Simulation summary

- In2Al2NAs3 (space group P-4m2): BEEF-vdW formation energy per atom -0.2 eV atom⁻¹
- Mg3HgO4 (space group P3m1): rMS-RPBEl formation energy per atom -1.8 eV atom⁻¹
- monoclinic silver metaborate (space group No. 15): rev-vdW-DF2 formation energy per atom -1.6 eV atom⁻¹
- Sc2Zn2Sn (space group Cmmm): LDA (remark: doubtful: it includes the strain energy of another functional's geometry) formation energy per atom -0.5 eV atom⁻¹